Calculated properties

- NbGaGe (Cmcm), (010) surface plane: RPBE ΔE_N (RPBE) 0.63 eV
- SrZn (Pnma), (101) surface plane: RPBE ΔE_N (RPBE) -0.63 eV
- HoP (Fm-3m), (100) surface: RPBE ΔE_N (RPBE) 1.25 eV
- Y₃SnSe₂ (C2/c): RPBE ΔE_N (RPBE) 0.14 eV